When Be₈Ge₈BiAs₃P₁₂ (space group C2) (light: sun, lifetime: 1, gap: HSE06, bands: semilocal) is calculated with a photovoltaic cell's simulation (drift-diffusion, with HSE06's gap and AMSET on r2SCAN's bands), the photovoltaic efficiency η in sunlight is 5.5 %, the PV cell open circuit voltage under solar irradiation is 0.34 V, the short-circuit photocurrent normalised to incident solar power is 258 mA/W and the J–V curve fill factor under solar irradiation is 63 %.
When ZrScTlSe₅ (space group Cmcm) (light: sun, lifetime: 1, gap: HSE06, bands: semilocal) is calculated with a photovoltaic cell's simulation (drift-diffusion, with HSE06's gap and AMSET on r2SCAN's bands), the photovoltaic efficiency η in sunlight is 9.5 %, the PV cell open circuit voltage under solar irradiation is 0.50 V, the short-circuit photocurrent normalised to incident solar power is 274 mA/W and the J–V curve fill factor under solar irradiation is 69 %.